- reduced-density amorphous InGaZnO₄ (ρ = 4.75 g cm⁻³), O atom (bonded to 1 In and 2 Zn; 2.79 Å from the defect) at an O vacancy (charge 0; the missing O was bonded to 2 Ga and 1 Zn; nearest metals Ga at 2.1 Å, Ga at 2.4 Å, Zn at 2.6 Å, In at 3.6 Å and In at 3.6 Å): r²SCAN (remark: not checked against measurements; a learned potential made the glass; with the core hole its sign may differ) initial-state ΔBE(O 1s) vs. the O mean in the defect-free film 0.01 eV, initial-state oxygen 1s core-electron binding energy minus that of the same atom without the defect 0.25 eV